Computed values

Formula, Symmetry, Theory, Result
RbRh8Al6Te2, P4/mmm, DFT (r2SCAN), atomic volume 17.2 Å³/atom
K₁₅BaO(CN₂)₇(OH), Cm, r²SCAN+rVV10, net spin moment 0.00 μB per atom